At the rev-vdW-DF2 level, the band of the O-H stretch of hydrogen-bonded OH bonded to Si (one mode per cell) at the reacting site before the step O-HfCl3* + MeNH2 → O-HfCl2(NHMe)* + HCl (earlier: HfCl4 binds at O-H and loses Cl as HCl) on α-cristobalite SiO2(101) with 4.9 single silanols per nm² (1.6 nm² cell) (remark: such values missed their lab check in r2SCAN+rVV10) shows a harmonic frequency of 3487 cm⁻¹.
At the HSE06 on r2SCAN+rVV10 geometries level, Be-doped antipolar orthorhombic Pbca Hf0.5Zr0.5O2 with 3.12% Be on the cation sites and 1.56% charge-compensating O vacancies on the O sites (film constrained in plane to the (001) net of the polar phase, biaxially strained by 0%, own lowest-energy orientation, alloy modeled by one Zr16Hf15BeO63 SQS) (remark: not checked against measurements) shows a calculated electronic band gap (counting any defect levels) of 5.54 eV.